Simulation summary

ZnHg5S2Te4 [P3m1, No. 156]
functional: DFT (PBEsol)
bulk modulus K: 47 GPa